## KLiTl3Lu3Cd3ZnMn2S13 (P3m1)
HSE06 hybrid DFT results
theoretical energy band gap: 2.16 eV

## SrErAgSi3 (Fmmm)
HSE06 hybrid DFT results
remark: 4f levels left out
theoretical energy band gap: 0.00 eV

## CrGe4 (Cmmm)
r2SCAN meta-GGA results
theoretical energy band gap: 0.00 eV

## NaBaAlWO6 (P1)
HSE06 hybrid DFT results
theoretical energy band gap: 4.75 eV

## H4Si5C2O8 (I-4)
HSE06 hybrid DFT results
theoretical energy band gap: 7.07 eV

## TaNbO5 (Pmc21)
HSE06 hybrid DFT results
theoretical energy band gap: 3.23 eV

## Ti3Mn4Sb (Im-3m)
r2SCAN meta-GGA results
theoretical energy band gap: 0.00 eV

## Ti7Mn8In (Pm-3m)
r2SCAN meta-GGA results
theoretical energy band gap: 0.00 eV